According to rev-vdW-DF2//r2SCAN+rVV10, the etch step (*Si)GeH3 + H(g) → *Si• + GeH4(g) (H• breaking the last Ge-Si back bond, from the Ge side) on Si(111):H (1 H per top Si) (A_cell = 1.15 nm²) (remark: not checked against measurements) has an adsorption energy before reaction (negative if bound) of -0.06 eV, a reaction energy (from the separated reactants to the separated products) of -0.89 eV, a reaction energy (from the separated reactants to the adsorbed products, before desorption) of -1.10 eV and a desorption energy of the gaseous product of 0.21 eV. According to HSE06-D3(BJ)//r2SCAN+rVV10 with a ωB97M-V cluster correction, the etch step (*O)3SiF + H2O(g) → (*O)2SiF(OH) + *OH (H2O breaking the Si-O back bond) on amorphous SiO2 with 1.4 free OH per nm² (at the Si that starts bonded to F at 1.58, O at 1.62, O at 1.64 and O at 1.66 Å, whose 1.66 Å bond breaks, 1.45 nm² cell) (remark: not checked against measurements; one patch of a glass that a learned potential made; one site of one small amorphous model; the surface is metastable, as it has a lower form) has an adsorption energy before reaction (negative if bound) of -0.69 eV and a reaction energy (from the separated reactants to the product) of -1.67 eV. According to HSE06-D3(BJ)//r2SCAN+rVV10 with a ωB97M-V cluster correction, the etch step F2(g) → F (near the surface, with no covalent bond to it) + F (on its neighbour Si), with the surface's C-Si parted (the first reaction of F2 near the C-Si back bond of (*Si)3CF) on 4H-SiC(000-1), with one F on each top C atom (0.98 nm² slab cell) (remark: not checked against measurements; on the hexagonally stacked one of this polytype's two terraces) has an adsorption energy before reaction (negative if bound) of -0.06 eV. According to RPBE//r2SCAN+rVV10, the etch step *HfF4 + HF(g) → *HfF4-F + H (on 1 O) (HF splitting its H-F bond) on amorphous HfO2 with 6.7×10¹⁴ F atoms/cm² (seven-coordinate hafnium site, initial bond distances 1.96, 2.03, 2.03 Å to oxygen and 2.16, 2.18, 2.25, 2.43 Å to fluorine, 1.19 nm² cell) (remark: not checked against measurements; one patch of a glass that a learned potential made; one site of one small amorphous model; the surface is metastable, as it has a lower form) has an adsorption energy before reaction (negative if bound) of -0.64 eV.